When Al$_{6}$Co$_{2}$RhCu$_{3}$ (space group Cmmm) is calculated with LDA, the electronic DOS in a window of about ±0.4 eV centered on the Fermi energy is 0.463 states/eV per atom.